First-principles data

LAK + Boltzmann transport with a constant mean free path predicts that MgAg2Cd (Fm-3m) (r2SCAN structure) (remark: the same calculation in r2SCAN missed its lab check) has an ordinary RH (295 K, B → 0) of 0.608 ×10⁻¹⁰ m³/C.

LAK with a full core hole on r²SCAN geometries gives an O atom (neighbours Zn at 2.06 Å (which has 5 O), In at 2.09 Å (5 O), In at 2.12 Å (6 O), In at 2.46 Å (5 O)) in amorphous In-Ga-Zn oxide (In:Ga:Zn = 5:1:3) (defect-free, quenched sample 3, 1 eV broadening, energy scale calibrated to ZnO's measured peak) (remark: such values missed their lab check; a learned potential made the glass) an O K-edge absorption onset at a cross section of 0.25 Mb of 531.35 eV, an O K-edge XAS centroid (528–548 eV) of 538.16 eV, an energy of the 1st of 2 peaks in the oxygen K-edge X-ray absorption spectrum of 533.2 eV and an absorption peak position E_peak at the O K edge (peak 2 of 2) of 537.7 eV.

r²SCAN-D4//ωB97X-D3(BJ) predicts that the gas-phase ion-pair formation e⁻ + SiMe3(acac) → SiMe3⁺ + acac⁻ + e⁻ (acac: acetylacetonato) (remark: not checked against measurements) has a reaction threshold energy from thermochemistry at 0 K of 7.54 eV.

rev-vdW-DF2 gives the C11b WSi2(110) / one sheet of graphene / C11b WSi2(110) junction (bottom first, surface-cell ratio 4:13:4, strained no more than 1.2%, each crystal rotated 16° then 16° from the previous one measured between close-packed rows, zigzag rows of the sheet) (remark: the same calculation in r2SCAN missed its lab check; an idealized interface; a lower structure may exist) a work of adhesion (between the graphene and the upper WSi2) of 0.45 J/m².